DFT results

C on O's site near the interface of amorphous SiO2 on amorphous InGaZnO4, 6.4 Å into the amorphous InGaZnO4 from interface 2 by TASK (remark: one site in one model; shallow levels aren't counted; includes a wider rearrangement of the stack; its depth differs with its charge) => q(EF = E_VBM), a-InGaZnO4 6 e, thermodynamically stable charge state for EF at the a-InGaZnO4 CBM 2 e
monoclinic HfO2, Y_Hf-W_Hf associate, charge -1, spin 1, about C1 symmetry, nucleus: Y with 7 O at 2.17 to 2.36 Å, part of the defect, 3.31 Å from the atom with the most spin by DFT-HSE06 (remark: hardly checked against measurements for such a metal; the isotropic part lacks core polarization) => ⁸⁹Y Fermi contact coupling a_iso -1.35 MHz, anisotropic ⁸⁹Y hyperfine parameter b (A∥ = a + 2b) -0.15 MHz
alpha-Al2O3 (space group R-3c), P on O's site, charge +1, C1 symmetry, atom: the defect's P, with 1 O and 3 Al as neighbours by DFT-r2SCAN => Einstein wavenumber ν̃_E in the stiffest direction with the remaining atoms held fixed 600 cm^-1, Einstein wavenumber along the intermediate principal axis (all other atoms fixed) 492 cm^-1, Einstein wavenumber along the softest principal axis (all other atoms fixed) 351 cm^-1
bare θ-TaN(0001), ending in Ta, surface Ta atom (bonded to H and 3 N, and to C of the adsorbate; level with the adsorbate-free surface's top heavy atom; one of 2 alike) beside reacted EtSH (split into C2H5 (on Ta), S (on Ta) and H (on Ta)), at a coverage of 1.12/nm² by RPBE ΔSCF on r2SCAN+rVV10 geometries (remark: its lab check passed, but had no case like this; the surface is metastable, as it has a lower form; its calibration, in a metal, may not carry over; other products may be lower) => Ta 4f7/2 BE (vs. EF, one-point calibration to experiment) 22.56 eV
β-Si3N4(0001) (NH2: 6.0 nm⁻², NH: 6.0 nm⁻²), band of the scissor of NH2 bonded to Hf (mixed with the scissor of NH2 bonded to Hf and Si; 2 modes per cell) at the reacting site after the step N-HfCl2(NH2)* + NH3 → N-HfCl(NH2)2* + HCl (earlier: HfCl4 binds at N-H and loses Cl as HCl, then NH3 replaces the grafted group's Cl with NH2, releasing HCl), lateral cell size 1.5 nm² by rev-vdW-DF2 (remark: not checked against measurements; the product may have lower forms) => out-of-plane IR intensity per cell 27 km/mol
cyclo[CCCH2CHCCCHCH]_ad → CCH2CHCCCHCHC_ad on the (100) surface of Ir by rev-vdW-DF2 (remark: not checked against measurements) => energy of reaction with all species adsorbed separately -0.76 eV
bare Cu2O(111), C atom (bonded to 3 H and N; one of 2 alike) of intact adsorbed SiMe3(NMe2), coverage 0.81 per nm² by r2SCAN ΔSCF on r2SCAN+rVV10 geometries (remark: not checked against measurements; another termination may be more stable; the surface is metastable, as it has a lower form) => shift in carbon 1s binding energy from its value for C bonded to 3 H and one N in N,N-dimethyltrimethylsilylamine vapour -0.20 eV, initial-state contribution to ΔEB(C 1s), referenced to the C site with one N and 3 H neighbors in (CH3)3SiN(CH3)2(g) 1.49 eV, final-state contribution to the C 1s core-level shift relative to C bonded to 3 H and N in gas-phase SiMe3(NMe2) -1.69 eV
wurtzite ZnO alloyed with Na and Al at 25% and 25% of the cation sites, respectively, unstressed single-domain crystal, disorder represented by a single Zn24Na12Al12O48 quasirandom cell by r2SCAN+rVV10 (remark: not checked against measurements) => elastic stiffness coefficient c11 (Voigt notation) 161 GPa, elastic stiffness coefficient c12 (Voigt notation) 93 GPa, elastic stiffness coefficient c13 (Voigt notation) 84 GPa, elastic stiffness coefficient c33 (Voigt notation) 154 GPa, elastic stiffness coefficient c44 (Voigt notation) 37 GPa